First-principles data

| compound | space group | system | theory | remark | result |
|---|---|---|---|---|---|
| Cu-atom interstitial in amorphous SiCN:H film material with hydrogen concentration of 21 at.% | - | EF at midgap | HSE06 on r2SCAN geometries | not checked against measurements; the glass is a bond-switching model; charge or spin leaves the guest in some cells; the guest binds to a flaw of the glass in some cells | lowest-energy charge state 0.00 e |
| C | Fd-3m | C vacancy at the perfect 60° dislocation, Burgers vector 1/2⟨110⟩, line along ⟨110⟩, glide plane (111), core structure: glide set, with a 5/7 ring and its core atoms paired along the line, one defect per 10.1 Å of line | HSE06 on r2SCAN geometries | not checked against measurements | lowest-formation-energy charge state in the dislocation core, EF at midgap 0.00 e; most stable charge state in the bulk with the Fermi level at mid-gap -1 e; charge transition level ε(0/-1) at the dislocation core, relative to the bulk VBM 3.67 eV; (+2/+1) transition level above the bulk valence band maximum for the defect in bulk material 0.24 eV; (+1/0) transition level above the bulk valence band maximum for the defect in bulk material 0.75 eV; (0/-1) transition level above the bulk valence band maximum for the defect in bulk material 2.27 eV |
| excess Zn atom dissolved in OSG (SiCOH) with 1 methyl : 3 Si | - | EF at midgap | HSE06 on r2SCAN geometries | not checked against measurements; the glass is a bond-switching model; no lower charge was tried | lowest-energy charge state 0.00 e |
| one additional Al atom in an amorphous SiOₓ network with x = 1.75 | - | EF at midgap | r2SCAN+rVV10 on r2SCAN geometries | not checked against measurements; the glass is a bond-switching model | lowest-energy charge state 1 e |
| In-atom interstitial in amorphous SiCN:H film material with hydrogen concentration of 39 at.% | - | EF at midgap | HSE06 on r2SCAN geometries | not checked against measurements; the glass is a bond-switching model | lowest-energy charge state 1 e |
| Cd atom dissolved interstitially in amorphous Al2O3 | - | EF at midgap | r²SCAN | not checked against measurements; a learned potential made the glass | lowest-energy charge state 2 e |
| extra Co atom in hydrogenated amorphous silicon carbide (SiC:H) with 42% H | - | EF at midgap | PBEsol on r2SCAN geometries | not checked against measurements; the glass is a bond-switching model | lowest-energy charge state 0.00 e |
| an extra Ca atom in amorphous sp²-bonded BN | - | Fermi level at mid-gap | HSE06 on r2SCAN geometries | not checked against measurements; the glass is a bond-switching model; no lower charge was tried; the guest binds to a flaw of the glass in some cells; this method may prefer other sites | lowest-energy charge state 0.00 e |
| added Ag atom in a-Si:H (H content 10 at.%) | - | EF at midgap | HSE06 on r2SCAN geometries | not checked against measurements; a learned potential made the glass; no lower charge was tried | lowest-energy charge state 1 e |
| extra Bi atom in organosilicate glass (SiCOH), CH2 bridge fraction 25% | - | EF at midgap | PBEsol on r2SCAN geometries | not checked against measurements; the glass is a bond-switching model | lowest-energy charge state 0.00 e |
| one K atom inserted into an a-C:H network containing 36% hydrogen | - | EF at midgap | DD-PBE0 on r2SCAN geometries | not checked against measurements; the glass is a bond-switching model | lowest-energy charge state 1 e |
| silicon | Fd-3m | interstitial nitrogen atom at a 30° Shockley partial dislocation, Burgers vector 1/6⟨112⟩, line along ⟨110⟩, glide plane (111), core structure: glide set, with its core atoms paired along the line, one defect per 15.4 Å of line | HSE06 on r2SCAN geometries | not checked against measurements | lowest-formation-energy charge state in the dislocation core, EF at midgap 0.00 e; most stable charge state in the bulk with the Fermi level at mid-gap 0.00 e; charge transition level ε(+1/0) at the dislocation core, relative to the bulk VBM 0.53 eV; charge transition level ε(0/-1) at the dislocation core, relative to the bulk VBM 0.69 eV; (+1/0) transition level above the bulk valence band maximum for the defect in bulk material 0.52 eV; (0/-1) transition level above the bulk valence band maximum for the defect in bulk material 0.87 eV |
| Li atom dissolved interstitially in amorphous SrTiO3 | - | EF at midgap | r2SCAN+rVV10 on r2SCAN geometries | not checked against measurements; a learned potential made the glass | lowest-energy charge state 1 e |
| Ru atom dissolved interstitially in amorphous Al3O3N | - | EF at midgap | HSE06 on r2SCAN geometries | not checked against measurements; a learned potential made the glass | lowest-energy charge state 2 e |
| an extra Ca atom in amorphous SiO2 | - | Fermi level at mid-gap | r2SCAN+rVV10 on r2SCAN geometries | not checked against measurements; a learned potential made the glass | lowest-energy charge state 2 e |
| an extra Ga atom in amorphous Si3N4 | - | Fermi level at mid-gap | HSE06 on r2SCAN geometries | not checked against measurements; a learned potential made the glass; the guest binds to a flaw of the glass in some cells | lowest-energy charge state 1 e |
| gallium(III) arsenide | F-43m | Bi_As at the Ga core of the 90° Shockley partial dislocation, Burgers vector 1/6⟨112⟩, line along ⟨110⟩, glide plane (111), core structure: glide set, with the double-period reconstruction, one defect per 16.0 Å of line | HSE06 on r2SCAN geometries | not checked against measurements | lowest-formation-energy charge state in the dislocation core, EF at midgap 0.00 e; most stable charge state in the bulk with the Fermi level at mid-gap 0.00 e; charge transition level ε(+2/0) at the dislocation core, relative to the bulk VBM 0.55 eV |
| Na atom dissolved interstitially in amorphous ZnSnO3 | - | EF at midgap | r²SCAN | not checked against measurements; a learned potential made the glass | lowest-energy charge state 1 e |
| an extra Ga atom in amorphous Si4O5N2 | - | Fermi level at mid-gap | PBEsol on r2SCAN geometries | not checked against measurements; a learned potential made the glass; the cell was lower at charge 0, which isn't counted | lowest-energy charge state 1 e |
| extra Na atom in hydrogenated amorphous silicon carbide (SiC:H) with 42% H | - | EF at midgap | HSE06 on r2SCAN geometries | not checked against measurements; the glass is a bond-switching model | lowest-energy charge state 1 e |
| interstitial Li atom in phosphosilicate glass with P/Si ratio 1/8 | - | EF at midgap | r²SCAN | not checked against measurements; the glass is a bond-switching model | lowest-energy charge state 1 e |
| Al atom dissolved interstitially in amorphous Nb2O5 | - | EF at midgap | r2SCAN+rVV10 on r2SCAN geometries | not checked against measurements; a learned potential made the glass | lowest-energy charge state 3 e |
| interstitial Zn in p-OSG (SiCOH), CH3/Si = 2/3 | - | EF at midgap | r²SCAN | not checked against measurements; the glass is a bond-switching model; no lower charge was tried | lowest-energy charge state 0.00 e |
| Ir atom dissolved interstitially in amorphous HfO2 | - | EF at midgap | HSE06 on r2SCAN geometries | not checked against measurements; a learned potential made the glass | lowest-energy charge state 1 e |